[HSE06] SrHgSiS4 [Ama2]: net magnetic moment μ = 0.00 μB/atom
[HSE06] PrZrO2N [P21/c] (remark: 4f moments left out): net magnetic moment μ = 0.00 μB/atom
[vdW-DF3-opt2] Ba2 Ga1 [Pnma]: net magnetic moment μ = 0.00 μB/atom
[r2SCAN] As1 Au1 O4 [C2/c]: net magnetic moment μ = 0.00 μB/atom
[r2SCAN] CuPtTe4 [P2/m]: net magnetic moment μ = 0.00 μB/atom
[r2SCAN] Ce2Co12P7 [P-6]: net magnetic moment μ = 0.34 μB/atom
[HSE06] La2 O5 Pd2 [P42/m]: net magnetic moment μ = 0.00 μB/atom
[r2SCAN] Mn4RhS8 [C2/m]: net magnetic moment μ = 0.00 μB/atom
[r2SCAN] Cu2 Nd1 Si2 [I4/mmm] (remark: 4f moments left out): net magnetic moment μ = 0.00 μB/atom
[r²SCAN+rVV10] O6 Sc3 Ti1 [Ia-3] (remark: the magnetic order is undecided): net magnetic moment μ = 0.10 μB/atom
[r2SCAN] Th3Ge2 [P4/mbm]: net magnetic moment μ = 0.00 μB/atom
[r2SCAN] Ba1 Co1 La2 O5 [P4/mbm]: net magnetic moment μ = 0.11 μB/atom
[HSE06] PbSb2O6-type SrSb2O6 [P-31m]: net magnetic moment μ = 0.00 μB/atom
[optB86b-vdW] As2 S1 Te2 [R-3m]: net magnetic moment μ = 0.00 μB/atom
[vdW-DF3-opt2] As2 Bi4 S3 [P-3m1]: net magnetic moment μ = 0.00 μB/atom
[r2SCAN] N4 Sc5 Zr1 [C2/m]: net magnetic moment μ = 0.00 μB/atom
[HSE06+D3] Br2 Te2 Zr1 [C2/m]: net magnetic moment μ = 0.00 μB/atom
[r2SCAN] Mn1 Ni4 [Cmmm]: net magnetic moment μ = 1.26 μB/atom; vs measured: Ni0.8Mn0.2 (alloy): saturation moment per atom 0.43 μB (96 K, at elevated temperature, not extrapolated to 0 K, magnetization)
[r²SCAN+rVV10] Er1 Nd5 S8 [I-4] (remark: 4f moments left out): net magnetic moment μ = 0.00 μB/atom
[r2SCAN] Ba1 O5 Y2 Zn1 [Pnma]: net magnetic moment μ = 0.00 μB/atom
[r2SCAN] HfRuBi [F-43m]: net magnetic moment μ = 0.00 μB/atom
[r²SCAN+rVV10] N1 Ti3 Zn2 [P4132]: net magnetic moment μ = 0.36 μB/atom
[revTPSS] Cu3 Ni3 Ti2 [R32]: net magnetic moment μ = 0.00 μB/atom
[r²SCAN+rVV10] Na2MgBr4 [I4/mmm]: net magnetic moment μ = 0.00 μB/atom
[PBEsol] NbAs [I41md]: net magnetic moment μ = 0.00 μB/atom
[r2SCAN] Ir2 Pb5 Y4 [P2/m]: net magnetic moment μ = 0.00 μB/atom
[r2SCAN] TaPd5Be4 [P4/mmm]: net magnetic moment μ = 0.00 μB/atom
[r²SCAN+rVV10] GaAl3Sb4 [P-43m]: net magnetic moment μ = 0.00 μB/atom
[HSE06] BaMo(PO4)2 [C2/m]: net magnetic moment μ = 0.00 μB/atom
[r²SCANh] Al1 As32 Ga15 Mg8 Si8 [I-4]: net magnetic moment μ = 0.00 μB/atom
[r2SCAN] In1 Mg2 N4 Sb1 [Pc]: net magnetic moment μ = 0.00 μB/atom
[r2SCAN] IrZn [P-6m2]: net magnetic moment μ = 0.00 μB/atom